Simulation summary

Crystal	Method	Remark	Result
CHCHCHCHCH* + O* -> CHCHCCHCH* + OH* on Mo (110)	harmonic transition-state theory on RPBE//rev-vdW-DF2	-	log10(kf/s⁻¹) at 200 °C, per site at unit coverages -1.5; log10(kf/s⁻¹) at 300 °C, per site at unit coverages 1.0; log10(kf/s⁻¹) at 400 °C, per site at unit coverages 2.8; log10 of the reverse rate constant in s⁻¹ at 300 °C, per site at unit coverages 6.6
the reaction CH3CH2OH* → CH2CH2OH* + H* on Ru(0001)	harmonic transition-state theory on r²SCAN+rVV10//rev-vdW-DF2	the same calculation in rev-vdW-DF2 missed its lab check on barriers	log₁₀ of the forward rate constant kf (s⁻¹) at 200 °C 7.4; log₁₀ of the forward rate constant kf (s⁻¹) at 300 °C 8.2; log₁₀ of the forward rate constant kf (s⁻¹) at 400 °C 8.7; log10 of the reverse rate constant in s⁻¹ at 300 °C, per site at unit coverages 5.0; log10 of the reaction probability per incident gas molecule at 300 °C -0.1